Computed values

Crystal	Space group	Method	Result
Cs$_{2}$Sr(CO$_{3}$)$_{2}$	No. 166	DFT (r2SCAN)	ΔE$_{hull}$ 13 meV per atom; crystal binding energy relative to isolated atoms 5.35 eV per atom; mass per unit volume 4.10 g/cc
AgZn4In	F-43m	DFT (r2SCAN)	R(450 nm) 84 %; R(550 nm) 85 %; R(633 nm) 85 %; R(650 nm) 85 %
A15 V$_{3}$Au	No. 223	DFT (r2SCAN)	L* 83; CIE 1976 a* coordinate -1; CIE 1976 b* coordinate 2; C*$_{ab}$ 2
CuCo$_{4}$FeSe$_{8}$	No. 216	DFT (r2SCAN)	total magnetic moment per atom 0.00 Bohr magnetons per atom
La$_{8}$SiP$_{3}$Cl$_{4}$	No. 166	r2SCAN+rVV10	interband imaginary permittivity ε″ at 0.5 eV 27; interband imaginary permittivity ε″ at 0.75 eV 30; interband imaginary permittivity ε″ at 1 eV 11; interband imaginary permittivity ε″ at 1.25 eV 5.1; interband imaginary permittivity ε″ at 1.5 eV 3.0; interband imaginary permittivity ε″ at 2 eV 3.2
FeNi$_{3}$B$_{2}$	No. 42	DFT (r2SCAN)	R(450 nm) 56 %; R(550 nm) 55 %; R(633 nm) 54 %; R(650 nm) 55 %
Na$_{3}$Ce$_{2}$ScS$_{6}$	No. 12	r2SCAN shifted to the HSE06 gap	n(0) 2.10; electronic contribution to the dielectric constant 4.39; index of refraction at 589 nm 2.17; Δn(λ → ∞) 0.122; birefringence (λ = 589 nm) 0.146; Abbe number 18
MnFe$_{4}$Pt$_{15}$	No. 123	DFT (r2SCAN)	mean atomic volume 14.7 Å³ per atom